Computed values

SrMgZn2Ge2 in P-3m1, -0.8% biaxial strain in the (0001) plane by r2SCAN+rVV10 → DOS near E_F (about ±0.2 eV) 0.115 states/eV per atom, E(ε) − E(0) 1.415 meV atom⁻¹, average in-plane stress (σ_xx + σ_yy)/2 (tensile > 0) -1.386 GPa